Computed values

PET-OMat-S (machine-learned potential) gives NiAuSn2 (space group P-3m1) a formation energy of -0.2 eV/atom.
LDA gives tantalum tungsten carbide (TaWC₂) (space group C2/m) (remark: doubtful: it includes the strain energy of another functional's geometry) a formation energy of -0.2 eV/atom.
GGA-PBE gives magnesium copper oxide (Mg₂CuO₃) (space group Immm) a formation energy of -1.7 eV/atom.
SevenNet-l3i5 (machine-learned potential) gives In4As3N (space group P-43m) a formation energy of 0.0 eV/atom.